Relaxed structures from a DFT study of these cases:
- an N dangling bond (backed by two Si) with added F near the interface of Si3N4 on the polar faces of Al0.25Ga0.75N
- an N dangling bond (backed by two Si) near the interface of Si3N4 on the polar faces of Al0.25Ga0.75N

They can include metastable forms and reference structures, such as a clean host or a free molecule. Learned potentials proposed many of the starting structures, and made any amorphous part.

A periodic cell (Al20FGa55H20N146Si50, charge +1, net moment 1 μB), relaxed in r2SCAN:
292
Lattice="11.4786 0 0 -0.4415 11.4701 0 -0.3003 -0.2072 23.7841" pbc="T T T"
H 7.236 10.322 0.007
N 10.172 1.199 0.467
N 0.013 6.64 0.551
N 9.153 4.409 0.683
N 6.964 1.979 0.775
N 0.725 3.512 0.846
N 6.052 5.025 0.819
N 2.106 8.897 0.838
N 10.54 9.68 0.814
N 4.287 11.077 0.773
N 1.614 0.415 0.919
N 3.796 2.705 0.852
N 3.078 5.806 0.949
N 8.282 7.367 0.908
N 5.22 8.039 0.916
N 7.448 10.418 0.99
Ga 8.711 2.5 1.255
Ga 10.113 7.863 1.343
Al 9.228 10.964 1.312
Ga 6.52 0.276 1.429
Ga 3.333 0.882 1.448
Al 0.384 1.671 1.362
Ga 5.662 3.176 1.422
Ga 10.928 4.868 1.412
Ga 1.772 7.051 1.388
Al 0.819 10.188 1.408
Ga 2.556 4.1 1.473
Ga 7.814 5.572 1.459
Al 4.732 6.274 1.481
Ga 6.965 8.629 1.54
Ga 3.882 9.329 1.498
N 9.212 10.935 3.225
N 0.345 1.748 3.271
N 8.775 2.512 3.251
N 10.951 4.843 3.315
N 10.086 7.841 3.293
N 0.847 10.076 3.317
N 6.515 0.203 3.369
N 3.474 0.947 3.386
N 5.647 3.313 3.368
N 2.561 4.054 3.412
N 7.812 5.545 3.374
N 4.805 6.328 3.388
N 1.72 7.111 3.376
N 6.934 8.61 3.445
N 3.884 9.319 3.419
Ga 1.67 0.44 3.931
Ga 10.084 1.237 3.943
Ga 6.985 2.007 3.942
Al 3.026 5.827 3.94
Ga 10.534 9.649 3.93
Ga 3.886 2.747 3.997
Ga 0.79 3.512 3.973
Ga 9.188 4.284 3.959
Al 6.073 5.053 3.981
Ga -0.048 6.608 3.997
Ga 8.318 7.342 3.983
Al 5.203 8.078 4.02
Al 2.124 8.856 3.998
Ga 7.443 10.43 3.971
Ga 4.332 11.139 4.038
N 1.688 0.456 5.896
N 10.092 1.224 5.892
N 6.984 1.953 5.905
N 3.89 2.745 5.934
N 0.769 3.539 5.923
N 9.248 4.296 5.903
N 6.101 5.038 5.862
N 2.992 5.84 5.857
N -0.037 6.555 5.943
N 8.329 7.357 5.914
N 5.187 8.128 5.896
N 2.159 8.85 5.897
N 10.531 9.649 5.879
N 7.418 10.451 5.919
N 4.365 11.126 5.985
Al 6.544 0.208 6.534
Ga 8.758 2.495 6.516
Ga 5.666 3.255 6.537
Ga 2.564 4.046 6.527
Al 10.979 4.798 6.525
Ga 7.869 5.554 6.5
Ga 4.771 6.317 6.521
Al 1.716 7.093 6.494
Ga 10.107 7.871 6.532
Ga 6.973 8.64 6.508
Al 3.889 9.363 6.527
Ga 9.207 10.913 6.543
Ga 3.45 0.958 6.566
Ga 0.379 1.734 6.561
Ga 0.826 10.141 6.551
N 6.541 0.21 8.436
N 10.996 4.786 8.42
N 7.831 5.549 8.434
N 1.731 7.093 8.38
N 3.927 9.325 8.415
N 3.427 0.994 8.525
N 0.422 1.696 8.53
N 8.762 2.497 8.455
N 5.638 3.278 8.493
N 2.617 4.001 8.485
N 4.834 6.311 8.477
N 10.108 7.907 8.473
N 6.95 8.621 8.45
N 0.85 10.187 8.521
N 9.216 10.912 8.493
Ga 9.203 4.307 9.027
Ga -0.034 6.601 9.021
Ga 8.318 7.354 9.017
Al 5.228 8.086 9.029
Ga 10.092 1.233 9.11
Ga 6.988 1.991 9.091
Al 3.906 2.749 9.098
Ga 0.849 3.512 9.131
Al 6.113 5.027 9.05
Ga 3.028 5.811 9.085
Ga 2.159 8.854 9.108
Ga 7.433 10.404 9.083
Ga 4.315 11.13 9.067
Al 1.724 0.449 9.166
Ga 10.563 9.69 9.184
N 9.205 4.308 10.95
N 6.142 4.995 10.945
N -0.005 6.643 10.942
N 8.352 7.372 10.928
N 5.225 8.083 10.917
N 3.92 2.754 10.995
N 2.981 5.84 11.032
N 7.444 10.406 11.044
N 4.277 11.045 11.009
N 1.702 0.45 11.092
N 10.081 1.295 11.056
N 7.055 1.972 11.064
N 0.836 3.491 11.133
N 2.193 8.803 11.075
N 10.569 9.752 11.204
Ga 10.98 4.864 11.507
Ga 6.479 0.161 11.589
Al 0.367 1.702 11.648
Al 8.799 2.577 11.58
Ga 5.685 3.22 11.617
Ga 7.873 5.61 11.587
Ga 4.799 6.269 11.552
Ga 10.108 7.899 11.591
Ga 6.996 8.594 11.56
Al 3.941 9.264 11.598
Ga 3.49 0.963 11.71
Al 1.685 7.067 11.661
Ga 9.144 11.022 11.746
Ga 2.632 4.053 11.763
Ga 0.955 10.113 11.851
H 0.25 1.491 13.226
H 3.747 1.125 13.289
N 6.119 0.003 13.427
N 8.952 2.953 13.391
N 10.812 5.207 13.428
N 8.091 5.761 13.511
N 5.047 6.112 13.451
N 1.418 7.143 13.537
N 10.005 7.82 13.489
N 6.999 8.29 13.455
N 3.036 4.263 13.627
N 4.077 8.689 13.554
N 5.627 3.132 13.723
N 9.042 -0.006 13.796
H 0.017 4.545 13.833
N 1.601 9.822 13.804
H 6.608 3.367 13.916
Si 9.182 4.57 13.942
H 4.277 9.627 13.941
Si 8.409 7.408 13.995
Si 5.508 7.623 14.037
Si -0.196 6.84 14.082
H 0.526 2.658 14.204
Si 4.627 4.649 14.198
Si 2.405 8.337 14.301
H 9.346 10.964 14.334
Si 5.643 1.343 14.442
Si 6.984 11.176 14.485
Si 8.87 1.718 14.558
N 0.627 3.399 14.914
Si 2.238 3.909 15.069
Si 0.919 10.582 15.095
N 7.295 1.376 15.154
N 1.552 0.785 15.373
N 10.686 10.622 15.497
N 9.321 4.332 15.61
N 10.179 1.839 15.704
N 3.395 2.734 15.704
N 8.473 7.83 15.71
N 4.681 0.464 15.772
N -0.348 6.784 15.842
N 5.693 7.653 15.756
N 6.609 10.171 15.796
N 4.782 4.814 15.945
Si 10.725 3.447 15.966
N 2.821 8.061 16.004
Si -0.076 0.776 16.098
Si 3.048 1.17 16.121
N 2.057 5.303 16.166
H 9.14 5.077 16.268
Si 7.048 8.576 16.285
Si 9.812 7.53 16.726
Si 4.381 7.941 16.749
Si 4.57 3.328 16.826
N 1.274 10.008 16.75
Si 5.281 10.862 16.775
H 6.461 2.07 16.931
Si 0.621 5.804 16.931
Si 3.516 5.394 17.026
Si -0.385 10.157 17.115
N -0.129 4.162 17.382
Si 2.513 9.167 17.439
N 4.25 9.582 17.402
N 5.727 2.369 17.584
H 6.805 5.955 17.654
N -0.175 0.275 17.832
N 2.61 1.344 17.784
N 10.279 8.877 17.766
N 9.403 6.33 17.893
N 6.856 0.109 18.034
F 8.911 2.437 18.014
N 3.501 3.999 18.041
N 4.072 6.702 17.959
N 7.082 8.746 18.005
H 2.095 0.585 18.205
N 0.623 6.759 18.393
Si 7.918 5.949 18.619
Si 2.647 2.739 18.746
Si 7.365 10.344 18.72
Si 5.956 1.29 19
Si 11.05 3.606 18.956
N 9.881 2.284 19.084
Si 10.575 6.438 19.155
N 2.103 8.85 19.184
Si 10.378 0.607 19.27
N 8.247 4.485 19.433
N 8.971 10.629 19.356
Si 10.103 9.24 19.468
Si 6.484 8.126 19.565
N 1.132 3.047 19.732
Si 4.257 6.326 19.694
N 4.959 0.017 19.801
Si 1.571 7.291 19.778
N -0.401 4.994 19.927
N 3.573 2.391 20.112
N 5.314 4.949 20.096
N 7.495 6.854 20.073
N 9.912 7.699 20.117
N 4.88 7.947 20.134
N 6.252 2.531 20.239
N 2.56 5.896 20.163
N 6.614 9.764 20.158
N 2.111 0.302 20.355
Si 6.936 4.11 20.404
N -0.045 9.857 20.433
Si 1.707 10.049 20.431
Si 4.75 3.414 20.645
Si 1.22 4.775 20.597
Si 4.774 9.771 20.649
Si 3.734 0.775 20.661
Si 1.093 1.54 20.939
N 10.957 0.919 20.995
H -0.428 10.626 20.991
Si 8.706 7.353 21.291
N 0.694 7.373 21.425
H 0.134 8.225 21.371
N 3.134 9.899 21.512
Si 7.255 10.097 21.755
N 8.344 0.293 21.997
N 7.271 4.344 22.108
N 8.222 8.747 22.114
N 9.54 6.008 22.192
N 5.523 10.171 22.248
N 4.035 0.95 22.338
N 4.439 3.674 22.316
N 0.79 4.849 22.263
H 7.541 0.811 22.375
Si 9.774 1.26 22.393
N 1.629 2.321 22.362
N 10.085 3.041 22.374
H 5.398 6.154 22.456
Si -0.183 6.258 22.535
Si 8.919 4.402 22.696
Si 4.039 10.838 22.814
Si 3.389 2.413 22.924
Si 0.331 3.35 22.915
Si 5.694 4.768 22.868
H 1.882 8.662 23.602
H 10.189 9.445 23.574
H 7.927 7.301 23.68
H 4.942 7.872 23.678

A periodic cell (Al20FGa55H20N146Si50, charge +1, net moment 1 μB), relaxed in r2SCAN:
292
Lattice="11.4786 0 0 -0.4415 11.4701 0 -0.3003 -0.2072 23.7841" pbc="T T T"
N 10.165 1.306 0.354
N 0.01 6.615 0.507
N 9.161 4.384 0.631
N 6.959 1.983 0.778
N 6.016 5.045 0.835
N 2.102 8.879 0.833
N 10.537 9.697 0.779
N 4.288 11.056 0.786
N 1.623 0.41 0.904
N 3.852 2.674 0.886
N 0.782 3.536 0.856
N 3.074 5.777 0.915
N 8.276 7.367 0.888
N 5.215 8.043 0.925
N 7.444 10.435 0.97
Ga 8.705 2.497 1.225
Al 9.221 10.995 1.249
Al 0.388 1.671 1.297
Ga 10.106 7.873 1.311
Ga 6.513 0.282 1.433
Ga 10.92 4.884 1.363
Ga 7.8 5.574 1.434
Ga 1.762 7.034 1.37
Al 0.818 10.182 1.391
Ga 3.342 0.854 1.464
Ga 5.697 3.188 1.451
Al 4.721 6.291 1.493
Ga 6.968 8.642 1.526
Ga 3.874 9.321 1.512
Ga 2.68 4.089 1.577
N 0.345 1.756 3.222
N 8.777 2.517 3.229
N 9.216 10.95 3.177
N 10.951 4.84 3.273
N 7.811 5.545 3.35
N 10.089 7.843 3.264
N 0.847 10.075 3.3
N 6.512 0.207 3.371
N 3.473 0.943 3.395
N 5.653 3.317 3.388
N 4.792 6.332 3.394
N 1.723 7.101 3.359
N 6.936 8.615 3.433
N 3.879 9.316 3.428
N 2.58 4.052 3.463
Ga 1.661 0.441 3.921
Ga 10.087 1.243 3.92
Ga 6.996 2.007 3.947
Ga 9.19 4.285 3.941
Ga 10.529 9.656 3.906
Ga 3.906 2.728 4.029
Ga 0.78 3.509 3.961
Al 6.074 5.06 3.985
Al 3.026 5.839 3.979
Ga -0.051 6.605 3.979
Ga 8.32 7.345 3.966
Al 5.206 8.084 4.023
Al 2.118 8.854 3.995
Ga 7.449 10.437 3.956
Ga 4.333 11.135 4.047
N 1.684 0.459 5.884
N 10.094 1.226 5.87
N 6.988 1.954 5.905
N 0.767 3.541 5.908
N 9.249 4.299 5.885
N 6.103 5.044 5.862
N 2.991 5.845 5.876
N -0.038 6.556 5.926
N 8.33 7.358 5.897
N 5.189 8.13 5.896
N 2.155 8.849 5.892
N 10.526 9.651 5.857
N 7.421 10.454 5.905
N 3.894 2.743 5.952
N 4.366 11.125 5.988
Al 6.547 0.208 6.536
Ga 8.764 2.497 6.511
Ga 5.673 3.258 6.546
Ga 2.562 4.045 6.535
Al 10.977 4.8 6.52
Ga 7.873 5.557 6.498
Ga 4.776 6.322 6.533
Al 1.71 7.097 6.502
Ga 10.106 7.874 6.524
Ga 6.977 8.644 6.506
Al 3.888 9.362 6.53
Ga 0.82 10.142 6.544
Ga 9.207 10.917 6.535
Ga 3.447 0.952 6.574
Ga 0.377 1.735 6.559
N 6.542 0.211 8.434
N 8.765 2.501 8.448
N 10.996 4.788 8.412
N 7.832 5.55 8.429
N 1.726 7.095 8.383
N 6.95 8.624 8.446
N 3.924 9.325 8.416
N 3.426 0.992 8.526
N 0.42 1.699 8.523
N 5.64 3.28 8.495
N 2.614 4.001 8.488
N 4.835 6.312 8.482
N 10.106 7.909 8.463
N 0.846 10.188 8.511
N 9.215 10.916 8.484
Ga 9.205 4.309 9.032
Ga -0.039 6.601 9.025
Ga 8.317 7.355 9.018
Al 5.228 8.089 9.036
Ga 10.091 1.234 9.113
Ga 6.992 1.992 9.096
Al 3.907 2.748 9.101
Ga 0.846 3.514 9.139
Al 6.116 5.028 9.058
Ga 3.026 5.813 9.09
Ga 2.155 8.857 9.113
Ga 7.434 10.407 9.089
Ga 4.317 11.129 9.075
Al 1.72 0.448 9.165
Ga 10.56 9.692 9.185
N -0.009 6.644 10.944
N 8.346 7.371 10.926
N 5.222 8.084 10.921
N 3.922 2.75 10.993
N 9.207 4.311 10.952
N 6.142 4.994 10.95
N 2.98 5.841 11.034
N 7.442 10.409 11.049
N 4.28 11.046 11.014
N 1.695 0.446 11.08
N 10.079 1.297 11.055
N 7.059 1.974 11.063
N 0.835 3.492 11.139
N 2.188 8.807 11.077
N 10.564 9.754 11.2
Ga 10.979 4.866 11.525
Ga 6.479 0.166 11.604
Al 8.801 2.582 11.591
Ga 5.685 3.215 11.624
Ga 7.874 5.609 11.599
Ga 4.798 6.268 11.561
Ga 10.101 7.901 11.591
Ga 6.994 8.596 11.567
Al 3.937 9.266 11.605
Ga 3.48 0.96 11.716
Al 0.366 1.698 11.65
Al 1.682 7.069 11.665
Ga 2.638 4.05 11.767
Ga 9.142 11.027 11.761
Ga 0.948 10.116 11.861
H 0.252 1.458 13.222
H 3.674 1.101 13.286
N 6.13 0.027 13.443
N 8.955 2.961 13.399
N 10.812 5.221 13.446
N 8.093 5.761 13.521
N 5.051 6.113 13.457
N 1.413 7.149 13.535
N 9.992 7.832 13.485
N 6.993 8.291 13.458
N 3.064 4.254 13.621
N 4.066 8.695 13.559
N 5.645 3.128 13.725
N 9.052 0.002 13.804
H 0.023 4.557 13.847
N 1.577 9.823 13.817
H 6.63 3.363 13.907
Si 9.185 4.574 13.965
Si 8.403 7.412 14.003
Si 5.5 7.627 14.042
H 4.269 9.63 13.952
Si -0.203 6.865 14.087
H 0.559 2.613 14.217
Si 4.65 4.642 14.206
Si 2.391 8.344 14.309
H 9.355 10.972 14.347
Si 5.675 1.356 14.482
Si 6.996 11.186 14.503
Si 8.891 1.732 14.577
N 0.65 3.394 14.881
Si 2.259 3.9 15.057
Si 0.896 10.581 15.115
N 7.32 1.384 15.181
N 1.545 0.779 15.384
N 10.665 10.634 15.52
N 9.323 4.33 15.635
N 10.209 1.869 15.702
N 3.409 2.722 15.701
N 8.463 7.824 15.717
N 4.698 0.472 15.789
N -0.33 6.86 15.844
N 5.678 7.66 15.756
N 6.612 10.178 15.809
Si 10.764 3.484 15.972
N 4.808 4.789 15.952
N 2.799 8.065 16.014
Si -0.079 0.788 16.127
Si 3.048 1.161 16.129
N 2.09 5.327 16.128
H 9.132 5.075 16.291
Si 7.038 8.576 16.288
Si 9.797 7.517 16.741
Si 4.581 3.305 16.845
Si 4.364 7.942 16.752
N 1.245 10.003 16.771
Si 5.288 10.868 16.805
Si 0.648 5.85 16.898
H 6.504 2.093 17.033
Si 3.535 5.367 17.025
Si -0.418 10.156 17.134
N 0.056 4.253 17.28
N 4.233 9.582 17.404
Si 2.496 9.174 17.458
N 5.73 2.367 17.646
H 6.828 5.757 17.737
N 2.592 1.318 17.778
N 10.27 8.855 17.78
N -0.208 0.282 17.855
N 9.386 6.268 17.877
N 4.075 6.686 17.945
F 8.918 2.371 17.977
N 3.492 3.979 18.033
N 7.061 8.736 18
N 6.846 0.103 18.079
H 2.017 0.582 18.162
N 0.593 6.696 18.445
Si 7.942 5.865 18.691
Si 7.359 10.325 18.747
Si 2.671 2.699 18.767
Si 5.923 1.287 19.073
Si 10.547 6.334 19.143
N 9.604 2.122 19.211
N 2.073 8.832 19.203
Si 10.35 0.581 19.296
N 8.977 10.574 19.387
Si 6.456 8.094 19.538
Si 10.097 9.191 19.484
N 8.292 4.431 19.573
Si 4.211 6.284 19.675
N 4.978 -0.096 19.84
Si 1.542 7.261 19.8
N 1.341 2.991 19.854
N 10.906 4.839 19.904
N 3.797 2.244 19.961
Si 9.688 3.608 20.131
N 5.292 4.909 20.081
N 2.508 5.845 20.119
N 7.458 6.843 20.061
N 9.904 7.635 20.103
N 4.85 7.906 20.123
N 6.608 9.705 20.171
N 2.117 0.289 20.419
N 6.326 2.515 20.351
Si 1.127 4.62 20.38
Si 6.898 4.146 20.462
N -0.065 9.843 20.466
Si 1.69 10.032 20.462
Si 3.767 0.698 20.668
Si 4.786 3.35 20.657
Si 4.764 9.697 20.66
Si 1.13 1.591 20.929
N 10.957 0.995 21.021
H -0.453 10.6 21.032
Si 8.674 7.339 21.264
N 0.665 7.343 21.439
H 0.127 8.21 21.402
N 3.115 9.844 21.547
Si 7.241 10.027 21.76
N 9.491 3.087 21.851
N 8.296 0.226 21.952
H 7.455 0.801 22.084
N 0.724 4.803 22.117
N 8.237 8.711 22.137
N 7.098 4.54 22.159
N 9.485 5.999 22.188
N 4.146 0.891 22.339
Si 9.648 1.31 22.26
N 4.406 3.648 22.312
N 5.518 10.054 22.279
N 1.816 2.256 22.412
Si -0.237 6.225 22.482
H 5.067 6.186 22.512
Si 8.731 4.466 22.68
Si 4.053 10.762 22.823
Si 5.547 4.841 22.882
Si 3.529 2.325 22.959
Si 0.94 3.498 23.057
H 10.195 9.446 23.538
H 1.891 8.651 23.596
H 7.923 7.326 23.66
H 4.929 7.885 23.688
H 6.883 10.162 23.779

A periodic cell (Al20FGa55H20N146Si50, charge +2), relaxed in r2SCAN:
292
Lattice="11.4786 0 0 -0.4415 11.4701 0 -0.3003 -0.2072 23.7841" pbc="T T T"
N 10.164 1.306 0.352
N 0.008 6.614 0.505
N 9.159 4.383 0.629
N 6.958 1.981 0.774
N 6.014 5.043 0.835
N 2.102 8.877 0.835
N 10.537 9.696 0.78
N 4.287 11.056 0.79
N 1.623 0.409 0.901
N 3.852 2.672 0.889
N 0.781 3.535 0.858
N 3.072 5.774 0.91
N 8.276 7.366 0.888
N 5.214 8.041 0.927
N 7.443 10.433 0.972
Ga 8.703 2.496 1.229
Al 0.388 1.669 1.299
Ga 10.104 7.874 1.315
Al 9.22 10.992 1.252
Ga 6.514 0.282 1.439
Ga 10.918 4.882 1.367
Ga 7.799 5.574 1.437
Ga 1.762 7.033 1.373
Al 0.818 10.182 1.394
Ga 3.34 0.852 1.471
Ga 5.699 3.185 1.456
Al 4.719 6.29 1.495
Ga 6.966 8.64 1.529
Ga 3.874 9.319 1.516
Ga 2.681 4.088 1.583
N 0.345 1.755 3.223
N 8.776 2.516 3.23
N 9.215 10.95 3.179
N 10.95 4.839 3.275
N 10.089 7.842 3.266
N 0.847 10.076 3.302
N 6.512 0.207 3.374
N 3.472 0.942 3.4
N 5.654 3.315 3.391
N 7.811 5.544 3.351
N 4.79 6.33 3.395
N 1.724 7.1 3.361
N 6.936 8.614 3.435
N 3.879 9.316 3.431
N 2.58 4.051 3.467
Ga 1.661 0.441 3.924
Ga 10.087 1.242 3.921
Ga 9.189 4.284 3.943
Ga 10.53 9.655 3.907
Ga 6.996 2.006 3.95
Ga 3.907 2.728 4.032
Ga 0.78 3.508 3.962
Al 6.074 5.059 3.986
Al 3.026 5.838 3.982
Ga -0.051 6.604 3.98
Ga 8.319 7.344 3.967
Al 5.206 8.083 4.025
Al 2.118 8.854 3.996
Ga 7.449 10.435 3.957
Ga 4.333 11.134 4.049
N 1.684 0.46 5.888
N 10.095 1.227 5.872
N 6.989 1.954 5.909
N 0.767 3.541 5.911
N 9.249 4.298 5.888
N 6.103 5.044 5.865
N 2.992 5.845 5.88
N -0.038 6.556 5.928
N 8.33 7.357 5.9
N 5.19 8.129 5.899
N 2.155 8.849 5.894
N 10.526 9.651 5.858
N 7.421 10.454 5.907
N 3.895 2.743 5.956
N 4.366 11.125 5.991
Al 6.548 0.208 6.535
Ga 8.765 2.497 6.511
Ga 5.674 3.258 6.546
Ga 2.562 4.044 6.534
Al 10.977 4.8 6.519
Ga 7.873 5.557 6.497
Ga 4.777 6.321 6.532
Al 1.71 7.097 6.501
Ga 10.106 7.874 6.521
Ga 6.977 8.644 6.504
Al 3.888 9.362 6.529
Ga 0.821 10.142 6.542
Ga 9.208 10.918 6.533
Ga 3.448 0.952 6.573
Ga 0.377 1.735 6.558
N 6.543 0.211 8.437
N 10.996 4.788 8.414
N 7.833 5.55 8.431
N 1.727 7.095 8.386
N 6.951 8.624 8.448
N 3.925 9.326 8.418
N 3.427 0.993 8.529
N 0.421 1.7 8.526
N 8.767 2.501 8.45
N 5.642 3.28 8.5
N 2.616 4.002 8.491
N 4.835 6.313 8.487
N 10.106 7.91 8.464
N 0.847 10.189 8.512
N 9.216 10.918 8.485
Ga 9.205 4.309 9.029
Ga -0.041 6.602 9.02
Ga 8.317 7.355 9.014
Al 5.229 8.09 9.031
Ga 10.093 1.236 9.111
Ga 6.995 1.992 9.091
Al 3.908 2.748 9.097
Ga 0.845 3.515 9.132
Al 6.118 5.029 9.055
Ga 3.027 5.814 9.084
Ga 2.155 8.859 9.106
Ga 7.436 10.407 9.083
Ga 4.319 11.131 9.07
Al 1.721 0.45 9.161
Ga 10.56 9.693 9.176
N -0.011 6.645 10.942
N 8.347 7.372 10.927
N 5.223 8.085 10.922
N 3.923 2.751 10.998
N 9.208 4.311 10.953
N 6.145 4.997 10.954
N 2.983 5.841 11.039
N 7.447 10.41 11.048
N 4.282 11.047 11.015
N 1.698 0.449 11.083
N 10.083 1.3 11.059
N 7.062 1.975 11.065
N 0.839 3.497 11.141
N 2.189 8.807 11.076
N 10.566 9.754 11.197
Ga 10.977 4.869 11.519
Ga 6.484 0.166 11.595
Al 0.369 1.703 11.645
Al 8.803 2.582 11.592
Ga 5.691 3.216 11.609
Ga 7.879 5.609 11.592
Ga 4.803 6.271 11.55
Ga 10.101 7.904 11.584
Ga 6.997 8.599 11.559
Al 3.937 9.268 11.593
Ga 3.484 0.957 11.713
Ga 2.64 4.05 11.744
Al 1.679 7.07 11.653
Ga 0.946 10.118 11.842
Ga 9.147 11.028 11.751
H 0.264 1.483 13.225
H 3.685 1.107 13.285
N 6.144 0.03 13.439
N 8.953 2.965 13.404
N 10.803 5.226 13.443
N 8.091 5.765 13.524
N 5.051 6.117 13.46
N 1.413 7.136 13.53
N 9.99 7.835 13.482
N 6.991 8.296 13.456
N 3.083 4.261 13.633
N 4.064 8.695 13.561
N 5.652 3.13 13.736
N 9.063 0.006 13.807
H 0.014 4.561 13.842
N 1.575 9.815 13.818
H 6.642 3.359 13.902
H 4.262 9.633 13.949
Si 9.187 4.575 13.97
Si 8.402 7.419 14.003
Si 5.501 7.639 14.041
Si -0.209 6.866 14.083
H 0.55 2.63 14.193
Si 4.682 4.646 14.218
Si 2.387 8.338 14.287
H 9.366 10.972 14.345
Si 5.695 1.357 14.471
Si 7.009 11.187 14.498
Si 8.905 1.736 14.581
N 0.645 3.413 14.86
Si 2.248 3.91 15.06
Si 0.892 10.572 15.113
N 7.33 1.382 15.186
N 1.546 0.772 15.382
N 10.664 10.635 15.522
N 9.334 4.338 15.642
N 10.225 1.883 15.708
N 3.382 2.74 15.706
N 8.461 7.831 15.715
N 4.698 0.493 15.778
N -0.329 6.867 15.842
N 5.68 7.657 15.755
N 6.606 10.179 15.802
Si 10.778 3.502 15.994
N 4.813 4.791 15.96
N 2.801 8.021 16.015
Si -0.078 0.786 16.132
Si 3.044 1.16 16.121
N 2.095 5.351 16.131
H 9.128 5.08 16.298
Si 7.037 8.579 16.289
Si 9.793 7.522 16.74
Si 4.584 3.307 16.848
Si 4.374 7.928 16.757
N 1.244 9.981 16.764
Si 5.293 10.884 16.791
Si 0.629 5.859 16.91
H 6.51 2.101 17.04
Si 3.55 5.371 17.044
Si -0.421 10.152 17.135
N 0.108 4.26 17.279
N 4.206 9.585 17.358
Si 2.478 9.16 17.483
N 5.723 2.362 17.643
H 6.828 5.754 17.73
N 2.59 1.32 17.769
N 10.264 8.855 17.78
N -0.197 0.278 17.858
N 9.382 6.273 17.875
F 8.916 2.365 17.971
N 3.483 3.976 18.026
N 4.081 6.689 17.957
N 7.044 8.74 17.999
N 6.829 0.1 18.076
H 1.979 0.601 18.132
N 0.591 6.709 18.448
Si 7.939 5.862 18.688
Si 7.351 10.326 18.75
Si 2.667 2.694 18.77
Si 5.904 1.285 19.081
Si 10.544 6.333 19.14
N 9.603 2.117 19.204
N 2.076 8.829 19.211
Si 10.351 0.579 19.299
N 8.973 10.574 19.381
Si 6.455 8.095 19.544
Si 10.091 9.19 19.485
N 8.29 4.428 19.568
Si 4.213 6.283 19.693
N 4.968 -0.109 19.835
Si 1.537 7.258 19.812
N 3.815 2.233 19.941
N 1.348 2.987 19.86
N 10.909 4.828 19.888
Si 9.681 3.597 20.131
N 5.288 4.904 20.076
N 2.507 5.842 20.117
N 7.455 6.84 20.057
N 9.901 7.631 20.101
N 4.847 7.908 20.125
N 6.606 9.706 20.174
N 6.326 2.513 20.346
N 2.113 0.29 20.416
Si 1.13 4.614 20.386
Si 6.898 4.145 20.463
N -0.069 9.84 20.464
Si 1.687 10.035 20.471
Si 3.764 0.691 20.67
Si 4.785 3.345 20.66
Si 4.762 9.694 20.672
Si 1.126 1.587 20.938
N 10.955 0.992 21.02
H -0.458 10.596 21.033
Si 8.671 7.334 21.265
N 0.659 7.337 21.435
H 0.122 8.205 21.401
N 3.111 9.845 21.551
N 9.485 3.083 21.846
Si 7.24 10.026 21.765
N 8.294 0.223 21.953
H 7.454 0.794 22.109
N 0.717 4.798 22.113
N 8.235 8.708 22.132
N 7.094 4.539 22.157
N 9.486 5.991 22.178
N 4.147 0.891 22.335
Si 9.645 1.306 22.267
N 4.402 3.645 22.309
N 5.514 10.054 22.28
N 1.817 2.256 22.413
Si -0.24 6.221 22.489
H 5.062 6.181 22.508
Si 8.728 4.46 22.682
Si 4.052 10.763 22.832
Si 5.544 4.838 22.886
Si 3.53 2.322 22.965
Si 0.947 3.5 23.064
H 10.198 9.447 23.54
H 1.892 8.651 23.599
H 7.921 7.324 23.66
H 4.928 7.883 23.69
H 6.88 10.16 23.782
